crystal	symmetry	system	method	remark	result
NaAg3Ge2S6	P1	-	rSCAN	doubtful: it includes the strain energy of another functional's geometry	energy of mixing from Ag2GeS3 and Na2GeS3 in the Cmc21 structure 6.692 meV/atom
InGa3Sb4	P-43m	-	SevenNet-l3i5 (machine-learned potential)	-	volume 31 Å³ per atom
VSnO4	No. 65	(100) face, 13.0 Å thin film	PET-OMat-S (machine-learned potential)	-	surface energy 1.0 J/m²
A-type yttria	-	point defect V_O⁰ (4-fold site), biaxially strained by +1% in the (0001) plane, supercell of 30 atoms, oxygen-rich	PBE	-	formation energy 6.4 eV
Hf2Mo2Se5Te3	No. 156	point defect I_Se (site 1 of 5), 6.67% I-doped	vdW-DF-C09	-	density of states within about 0.4 eV of the Fermi level 0.491 states/eV per atom
HfTa2C3	No. 139	point defect Mo_Hf, 1 in every 5 substituted	r²SCAN	-	lattice constant a 3.184 Å; lattice constant c 13.48 Å; mean distance from the doped site to its 6 nearest neighbours 2.249 Å; change in volume per atom -1.101 %
sodium bismuth sulfide	-	(11-20) slab, around 8 Å thick, {110} surface in the parent cubic setting	HSE06	-	computed smallest direct gap 2.660 eV
wurtzite CdSe	P63mc	(10-10) surface, 3.8 Å film	r²SCAN	doubtful: it includes the strain energy of another functional's geometry	surface energy 0.3 J/m²
In3PSb2	P3m1	Hg substituting for In (next to 4 Sb), 1 in 12	r²SCAN	-	substitution energy 0.9 eV
In4TeSeS2	No. 156	point defect Sb_Te, at a (0001) biaxial strain of -1.5% (ordered structure's axes), site fraction 1/4	PBE+D3(BJ)	doubtful: the moment doesn't fit the electron count, so bands are partly filled on this k-mesh	net spin moment of the cell 0.556 μB; largest spin moment on one atom 0.125 μB
InGaAl2O6	No. 8	-	PBE	-	volume 11 Å³ per atom
Sr3P4	No. 43	(010) face, 8.6 Å thin film	PBEsol	-	electron affinity 2.2 eV